First-principles data

tetragonal CdCaO$_2$ (space group P4/mmm) / an independent-particle absorption spectrum (r2SCAN, shifted to HSE06's gap) / high-frequency dielectric constant ε$_∞$ in the independent-particle approximation: 4.21 / IPA birefringence Δn(0) in the static limit: 0.006 / static refractive index in the independent-particle approximation: 2.05 / polarization-dependent absorption edge shift: 0.10 eV / calculated offset of the absorption edge above E$_g$: 1.05 eV
rhombohedral ZrZnN$_2$ (space group R$\bar{3}$m) / r2SCAN+D4 with independent particles and r2SCAN+D4's gap / high-frequency dielectric constant ε$_∞$ in the independent-particle approximation: 8.49 / polarization-dependent absorption edge shift: 0.81 eV
rhombohedral Ca$_2$PI (space group R$\bar{3}$m) / r2SCAN+rVV10 with independent particles and HSE06's gap / high-frequency dielectric constant ε$_∞$ in the independent-particle approximation: 5.51 / polarization-dependent absorption edge shift: 0.14 eV / photovoltaic efficiency limit for an absorber thickness of 500 nm: 7.6 % / optical absorption coefficient α at 589 nm: 0.00 per μm
orthorhombic GaInS$_3$ (space group Cmc2$_1$) / r2SCAN+rVV10 with independent particles and HSE06's gap / high-frequency dielectric constant ε$_∞$ in the independent-particle approximation: 6.08 / Abbe number: 12.8 / polarization-dependent absorption edge shift: 0.24 eV / photovoltaic efficiency limit for an absorber thickness of 500 nm: 4.4 % / optical absorption coefficient α at 589 nm: 0.00 per μm